We ran BEEF-vdW on tetragonal La10OSe14 in I41/acd, tetragonal and found that its theoretical lowest direct bandgap is 1.64 eV.